{"formula": "reaction Ru(Me-amd)2(CO)2* → Ru(CH3NC(CH3)NCH2)(Me-amd)(CO)2* + H* on Ru(10-15) precovered with 1.8 Me-amd per nm²", "case": "1.69 nm² cell, Me-amd: N,N'-dimethylacetamidinate", "xc": "rev-vdW-DF2", "remark": "this method missed its lab check on clean surfaces' barriers; it binds differently on the clean surface", "TS energy shift, covered minus clean surface, gas-referenced [eV]": 1.62}